At the r2SCAN+rVV10 level, the band of the C-C stretch of CH bonded to two C and Hf (mixed with the bend of CH bonded to two C and Hf; C-C stretch of CH3 bonded to C; the highest in wavenumber of 3 such; 2 modes per cell) at the reacting site after the step O-H* + Hf(MeCp)2Me(OMe) → O-Hf(MeCp)2(OMe)* + CH4 on hydroxylated (101) face of α-cristobalite SiO₂ with 4.9 OH nm⁻² present as single silanols (supercell cross-section 1.6 nm²) (remark: the product may have lower forms) shows a d_avg of the bonds involved in the stretching mode of 1.415 Å, a k∥ (Cartesian, interatomic, along the bond) of 28.6 eV/Å² and a participation of the named motion in the band of 44 %.